DFT (PBEsol) gives TaSi2C3 (P3m1) (+1.5% uniaxial strain along [0001]) an electronic density of states near the Fermi level (within about 0.2 eV) of 0.418 states/eV per atom, an elastic strain energy of 3.241 meV atom⁻¹ and a uniaxial tensile stress (negative in compression) of 5.877 GPa.